DFT results

## indium on the hafnium site near the interface of a-HfO$_{2}$ on a-InGaZn$_{4}$O$_{7}$, 1.1 Å deep in the a-HfO$_{2}$ layer measured from interface 2, bonded to 6 O
HISS results
remark: one site in one model; involves a charge at which the stack's own anions bond to each other; not converged with the cell's size; the same calculation in HSE06 missed its lab check
+1/-1 CTL referenced to the VBM of amorphous InGaZn$_{4}$O$_{7}$: 1.82 eV

## monoclinic zirconium(IV) oxide, F–F complex (F$_\text{O}$–F$_\text{i}$), charge -1, spin 1/2, on the O site with 3 Zr at a mean 2.09 Å, about C1 symmetry, nucleus: O with 4 Zr at 2.17 to 2.30 Å, 2.19 Å from the atom with the most spin
DD-PBE0 on HSE06 geometries results
isotropic ¹⁷O hyperfine constant A$_{iso}$: 2.14 MHz
¹⁷O anisotropic hfi parameter (A∥ − a)/2: -4.08 MHz
nuclear quadrupole coupling constant of ¹⁷O: -0.26 MHz
local spin population from Voronoi analysis: 0.049 electrons

## Cu(Me-amd) adsorbed on Al-terminated θ-CuAl2(001) precovered with 6.8 CH3 per nm², 1.46 nm² cell, Me-amd: N,N'-dimethylacetamidinate
rev-vdW-DF2 results
remark: the surface itself rearranges; the layer rearranges into a higher form than its reference, and a lower one may exist
shortest bond from adsorbate Cu to surface Cu: 2.36 Å
d$_{min}$(Cu–Al), adsorbate Cu to surface Al: 2.43 Å
d$_{min}$(N–Al), adsorbate N to surface Al: 1.94 Å
internal Cu-N bond length of the adsorbate: 1.90 Å
longest intra-adsorbate C-N bond length: 1.46 Å
C–C bond length in the adsorbate: 1.51 Å

## 180° domain wall on (010) in ferroelectric orthorhombic Pca2_1 Hf$_{0.5}$Zr$_{0.5}$O$_{2}$ with Cr substituted for Hf at the wall, Pbca-type DW (tetragonal-mode reversal, no polar-layer shift), alternating (001) cation planes, charge state -1, defect site (0, 0, 0) of the nonpolar parent, 53 Å² of DW per defect, DW migration with O crossing the cation plane
LDA on r2SCAN+rVV10 geometries results
remark: not checked against measurements; uncorrected for its images' field, which can attract the wall
barrier to the wall stepping through the defect in the more favourable direction: 0.689 eV
migration barrier for the domain-wall step through the defect, harder direction: 0.812 eV
overall barrier to wall passage through the defect, lower-barrier direction: 0.893 eV
overall activation energy for the domain wall to cross the defect, harder direction: 0.903 eV